DFT results

According to DFT-r2SCAN, pyrite-type ZnS2 has a theoretical min. direct gap of 2.00 eV.
At the r2SCAN+rVV10 level, Y4Ni4I (Immm, no. 71) shows a volume per atom of 21.1 Å3/atom.
At the DFT-r2SCAN level, Si: silicon with 1 Cu and 1 Li added, in charge state +1, structure d0e932 shows an E − E_initial of -3.02 eV.
In experiments on LaAl2 (Fd-3m), the density is 4.74 g/cm³ (X-ray density). At the DFT-r2SCAN level, cubic Laves phase LaAl2 (Fd-3m) shows a D_calc of 4.78 g/cm^3, an energy above the convex hull of competing phases of -62 meV/atom, an E_coh of 4.25 eV atom⁻¹ and a DOS at the Fermi level of 0.61 per eV per atom.
At the r2SCAN+rVV10 level, Ag2HgO2 (I4/mmm, no. 139) shows a magnetic moment of 0.00 μ_B/atom.
According to DFT-HSE06, Zn2As2S (P2221) has a theoretical VBM–CBM gap of 1.61 eV.
According to DFT-r2SCAN, hexagonal Y2O2S (P-3m1, no. 164) has a magnetic moment of 0.00 μ_B/atom.
At the PET-MAD, by classical dynamics level, BaTa2O6 (Fm-3m, no. 225) (element: O, temperature: 1200, vacancies: 2) (remark: an upper limit) shows a log10 of the O tracer diffusion coefficient (or its upper bound) at 1200 K with 2% O vacancies, from MD with a universal interatomic potential of -7.73 cm²/s and a log₁₀ σ_O (ionic, 1200 K, 2% of O sites vacant, universal-potential MD, value or upper limit) of -2.21 S/cm.
At the r2SCAN+rVV10 level, LiMgN (Fddd, no. 70) shows a volume per atom of 10.5 Å3/atom.
At the PET-MAD, by classical dynamics level, TlBi2CuSe4 (R3m, no. 160) (element: Cu, temperature: 600, vacancies: 0) (remark: an upper limit) shows a log10 of the Cu tracer diffusivity D* (or its upper limit) from 600 K MD simulations of the pristine crystal with a universal ML force field of -5.65 cm²/s and a universal-MLIP MD log₁₀(σ) for Cu ion conduction in the defect-free lattice at T = 600 K (value or upper bound) of -1.42 S/cm.
According to VASP (PBEsol), MgTe, doped with 10^17.65 cm⁻³ Li, grown at 680 °C with anion share 1 has a base-10 logarithm of the hole concentration per cm³ of 16.75, a log10 dopant solubility [cm^-3] of 20.91 and a μ − μ_sat of -0.538 eV.
According to DFT-r2SCAN, the (211) surface of A15 Mo3Sn (Pm-3n) has a work function of 4.30 eV.